WC predicts that Li3Lu3Zn2Ag (P-62m) (remark: doubtful: it includes the strain energy of another functional's geometry) has an energy of mixing from LiLuZn and LiLuAg in the P-62m structure of 0.318 meV/atom.